At the r2SCAN+rVV10 level, Na3Y2USe6 in C2/m shows a magnetisation of 0.11 T.

At the HSE06 level, RbLa2AgS4 in Cmcm shows a calculated least direct gap of 2.46 eV and a calculated band gap with spin-orbit coupling of 2.37 eV.

According to r2SCAN+rVV10, TiSnO3 in I4/m has an energy above hull of 55 meV/atom, a cohesive energy of 5.94 eV/atom, a density of 5.06 g/cm³ and a formation energy with spin-orbit coupling of -2.553 eV/atom.

According to r2SCAN with spin–orbit coupling, CsBeF3 in Pnma has a valence spin splitting of 0.00 meV, a valence spin splitting coefficient α of 0.00 eV Å, a conduction spin splitting of 0.00 meV and a conduction spin splitting coefficient α of 0.00 eV Å.

According to r2SCAN, ScTiN2 in P4/mmm has a mean Bader charge (Sc) of 1.82 e, a mean Bader charge (Ti) of 1.86 e and a mean Bader charge (N) of -1.84 e.

According to r2SCAN+rVV10, Tl2SmTbS4 in P2/m has a hole mass (normal to the ab plane) of 0.21 m_e, a hole mass (along b) of 0.55 m_e and a hole mass (along a) of 0.55 m_e.

At the r2SCAN+rVV10 level, Bi3As in Pmm2 shows an electrons per atom (filled shells, Bi 6s) of 1.9, a band centre from the Fermi level (filled shells, Bi 6s) of -10.95 eV, an electrons per atom (filled shells, Bi 6p) of 3.0, a band centre from the Fermi level (filled shells, Bi 6p) of -2.91 eV, an electrons per atom (filled shells, As 4s) of 1.8 and a band centre from the Fermi level (filled shells, As 4s) of -10.47 eV.

According to r2SCAN+rVV10, Eu(OH)2Br in P2_1/m has a nearest neighbours (O–H) of 0.97 Å, a nearest neighbours (Eu–O) of 2.36 Å and a nearest neighbours (H–Br) of 2.60 Å.